Calculated properties

formula & symmetry & system & functional & result & measured \\
\hline
SrNi2Si & Pmmn, No. 59 & - & r2SCAN meta-GGA & hyperbolic bandwidth 0.32 eV; CIELAB chroma 7; CIE L* 78; a* (+ red, − green) 1; b* (yellowness/blueness) 7; lowest plasma energy ħω_p over all polarisations 1.08 eV & - \\
Be2TaN3 & P-3m1, No. 164 & - & r2SCAN meta-GGA & net magnetization 0.00 μB per atom & - \\
LuPtSi & P-6m2, No. 187 & wavelength: 633, thickness: 10 & DFT (PBEsol) & a* (+ red, − green) -4; b* (yellowness/blueness) 16; CIELAB chroma 16; solar absorptance αs (flat surface) 43 %; visible light transmittance of a film 10 nm thick 32 %; hyperbolic bandwidth 0.00 eV & - \\
Zr4C2S3 & R3m, No. 160 & - & r2SCAN meta-GGA & lowest plasma energy ħω_p over all polarisations 1.01 eV; solar absorptance αs (flat surface) 57 %; plasmonic quality factor −ε1/ε2 at 633 nm 0.00; reflectance R at λ = 633 nm 42 % & - \\
cubic perovskite sodium metaantimonate & - & - & r2SCAN meta-GGA & density 5.42 g/cc; decomposition energy (negative if stable) 120 meV atom⁻¹ & NaSbO3 (brizziite, R-3): density = 4.82 g/cm³ (specific gravity) \\
K7Li4Ca4Ag4 & I4/mmm, No. 139 & - & time-dependent r2SCAN & main EELS peak energy (TDDFT) 4 eV & - \\
FeMo2S4 & C2/c, No. 15 & - & r2SCANh & r²SCANh bandgap Eg 1.03 eV; offset of the lowest direct bandgap above the fundamental bandgap with the r2SCANh hybrid functional 0.03 eV & - \\
LiRhF4 & I41md & - & r2SCAN meta-GGA & net magnetization 0.00 μB per atom & - \\
SbAs4 & R-3m, No. 166 & - & rev-vdW-DF2 & density 6.37 g/cc; DOS(EF) 0.461 per eV per atom & - \\
orthorhombic LaYO3 & Pnma & - & r2SCAN meta-GGA & cell volume per atom 15.3 A^3/atom & - \\
rock-salt NbC & Fm-3m & - & r2SCAN meta-GGA & r2SCAN logarithmically averaged phonon energy ħω_log 24.8 meV; r2SCAN London penetration depth λL in the clean limit 36 nm; ξ_clean (r²SCAN) 33 nm; r2SCAN superconducting gap anisotropy on the Fermi surface 28 %; twice the first moment of the Eliashberg function α²F(ω) in r2SCAN 1353 meV² & - \\
YGeH & Cmcm, No. 63 & - & r2SCAN meta-GGA & cell volume per atom 15.6 A^3/atom & - \\